First-principles data

With Boltzmann equation in the hybrid HSE06, we obtain for double perovskite LiLa2TaO6 an off-diagonal share of the lattice thermal conductivity at 300 K in an HSE06 BTE calculation of 30.00 %, a ratio of largest to smallest principal lattice thermal conductivity at 300 K from the phonon Boltzmann equation at the HSE06 level of 1.31, a smallest principal value of the lattice thermal conductivity tensor at 300 K (HSE06) of 1.52 W m⁻¹ K⁻¹, an average phonon linewidth-to-frequency ratio at 300 K from the Boltzmann transport equation with HSE06 of 6.50 % and a mean phonon thermal conductivity at 300 K from Boltzmann transport with the HSE06 hybrid functional of 1.78 W m⁻¹ K⁻¹.